Compound & Symmetry & Method & Result \\
\hline
CsZnInI$_4$ & P2$_1$/m & r2SCAN+rVV10 & nearest-neighbour Zn–I distance 2.59 angstrom; nearest-neighbour In–I distance 3.36 angstrom; nearest-neighbour Cs–I distance 3.74 angstrom \\
CoSi(BO$_3$)$_2$ & R$\bar{3}$ & r2SCAN+U & nearest-neighbour B–O distance 1.38 angstrom; nearest-neighbour Si–O distance 1.79 angstrom; nearest-neighbour Co–O distance 2.14 angstrom \\
PrYCu$_2$O$_2$S$_2$ & P4mm & r2SCAN & nearest-neighbour Y–O distance 2.22 angstrom; nearest-neighbour Pr–O distance 2.34 angstrom; nearest-neighbour Cu–S distance 2.37 angstrom \\
LaCuAsF & P4/nmm & r2SCAN & nearest-neighbour Cu–As distance 2.49 angstrom; nearest-neighbour La–F distance 2.58 angstrom \\